In3Sb2Te [#194], in the Sc3Sb2Te lattice / r2SCAN meta-GGA / DOS within ~0.4 eV of E_F: 0.367 states/eV per atom
VS (vanadium sulfide) [#63] / DFT (PBEsol) / DOS within ~0.4 eV of E_F: 0.732 states/eV per atom
Mn16PbGe (manganese lead germanide) [#12] / r2SCAN meta-GGA / DOS within ~0.4 eV of E_F: 1.081 states/eV per atom
MnCoNi2 intermetallic [#47], (001)-plane biaxial strain: +0.75% / DFT-LDA / DOS within ~0.4 eV of E_F: 1.379 states/eV per atom / max. atomic spin moment m_s: 2.586 μB
Al6Se3S2 [#166] / r2SCAN meta-GGA / DOS within ~0.4 eV of E_F: 0.242 states/eV per atom
Fe6PtNi intermetallic [#123], P4/mmm-type order, 33% pairs of dissimilar atoms / MS-B86bl / DOS within ~0.4 eV of E_F: 0.767 states/eV per atom / near-E_F spin polarization: -55.85 % / max. atomic spin moment m_s: 2.861 μB
Sc7V2Te2 (scandium vanadium telluride) [#44] / DFT (PBEsol) / DOS within ~0.4 eV of E_F: 1.134 states/eV per atom / near-E_F spin polarization: -16.42 % / max. atomic spin moment m_s: 1.817 μB
Ag3BiSe4 [Pc] / TM / DOS within ~0.4 eV of E_F: 0.607 states/eV per atom